1. Mg3Zn3Ga2 (Cmcm): PET-OMAD-S (machine-learned potential) lowest optical phonon at the zone centre (negative if imaginary) 41.18 cm⁻¹
2. TaSi2C3 (Cmc21): PET-OMat-S (machine-learned potential) lowest optical phonon at the zone centre (negative if imaginary) 111.3 cm⁻¹
3. BaCo2Si2 (I4/mmm): MACE-MPA-0 (machine-learned potential) lowest optical phonon at the zone centre (negative if imaginary) 110.7 cm⁻¹
4. Ag2SnSe3 (Cmc21): DFT-PBEsol lowest optical phonon at the zone centre (negative if imaginary) 21.87 cm⁻¹
5. BaV2F12 (P1): PET-MAD-S 1.6+D3(BJ) (machine-learned potential) lowest optical phonon at the zone centre (negative if imaginary) 45.67 cm⁻¹
6. BaMg2Ga6 (Immm): PET-OMat-S (machine-learned potential) lowest optical phonon at the zone centre (negative if imaginary) 43.81 cm⁻¹
7. Cu2GeSTe2 (Imm2): DFT-PBEsol lowest optical phonon at the zone centre (negative if imaginary) 50.64 cm⁻¹
8. MoCoNi2 (I4/mmm): DFT-PBEsol lowest optical phonon at the zone centre (negative if imaginary) 177.1 cm⁻¹
9. Ta10Nb (C2/m): SevenNet-l3i5 (machine-learned potential) lowest optical phonon at the zone centre (negative if imaginary) 60.53 cm⁻¹
10. Bi2OSF2 (Pmc21): DFT-PBEsol lowest optical phonon at the zone centre (negative if imaginary) -26.68 cm⁻¹
11. Fe11Si (Cmmm): MACE-MPA-0 (machine-learned potential) lowest optical phonon at the zone centre (negative if imaginary) 141.7 cm⁻¹
12. Al5P4Sb (I-4): DFT-PBEsol lowest optical phonon at the zone centre (negative if imaginary) 111.6 cm⁻¹